First-principles data

According to r2SCAN meta-GGA, Y3Rh7Pd2 in R-3m has a Bader partial charge averaged over Y sites of 1.76 e, a Bader partial charge averaged over Rh sites of -0.62 e and a Bader partial charge averaged over Pd sites of -0.47 e. According to r²SCAN+U, VMnLiF6 in #102 has a Bader partial charge averaged over Li sites of 0.93 e, a Bader partial charge averaged over Mn sites of 1.67 e, a Bader partial charge averaged over V sites of 2.13 e and a Bader partial charge averaged over F sites of -0.79 e. At the r2SCAN meta-GGA level, MgIn2Sn6 in C2/m shows a Bader partial charge averaged over Mg sites of 1.53 e, a Bader partial charge averaged over In sites of 0.24 e and a Bader partial charge averaged over Sn sites of -0.34 e. According to r2SCAN meta-GGA, IrRuLa4 in #65 has a Bader partial charge averaged over La sites of 1.07 e, a Bader partial charge averaged over Ru sites of -2.07 e and a Bader partial charge averaged over Ir sites of -2.22 e. According to r2SCAN meta-GGA, IrCo2Sc4 in #166 has a Bader partial charge averaged over Sc sites of 1.40 e, a Bader partial charge averaged over Co sites of -1.71 e and a Bader partial charge averaged over Ir sites of -2.17 e. At the r2SCAN meta-GGA level, RTA (RTA) shows a Bader partial charge averaged over Rb sites of 0.89 e, a Bader partial charge averaged over Ti sites of 2.38 e, a Bader partial charge averaged over As sites of 2.84 e and a Bader partial charge averaged over O sites of -1.22 e. According to r2SCAN meta-GGA, Ga2Ba5 in #72 has a Bader partial charge averaged over Ba sites of 0.87 e and a Bader partial charge averaged over Ga sites of -2.18 e. According to r2SCAN meta-GGA, BeMgLiH5 in #15 has a Bader partial charge averaged over Li sites of 0.91 e, a Bader partial charge averaged over Mg sites of 1.68 e, a Bader partial charge averaged over Be sites of 1.64 e and a Bader partial charge averaged over H sites of -0.84 e.